InGaAl2O6 (Cm) (+1.5% uniaxial strain along [001]) was studied in LDA, where its V/N equals 10.1 Å³ per atom.